compound; space group; case; method; remark; result
vanadium tin antimonide (V6SnSb); Pm-3, No. 200; -; PET-OMat-S (machine-learned potential); -; lowest optical phonon at the zone centre (negative if imaginary) 93.82 cm⁻¹
intermetallic Co2PdNi3; P3m1, No. 156; -4.5% biaxial strain in the (0001) plane, other dimensions held; DFT (PBEsol); -; "density of states within about 0.2 eV of the Fermi level 1.072 states/eV per atom; spin polarisation near the Fermi level -69.51 %; largest spin moment on one atom 1.664 μB; energy relative to the unstrained cell 91.94 meV/atom; mean in-plane stress, positive in tension -33.12 GPa"
Fe3CoPt8; P2/m; -; DFT (r2SCAN); not the ground state; "density of states within about 0.4 eV of the Fermi level 0.613 states/eV per atom; spin polarisation near the Fermi level -22.60 %; largest spin moment on one atom 3.484 μB"
GeBi2Te4; -; sheet; DFT (PBEsol); doubtful; ionization potential 5.20 eV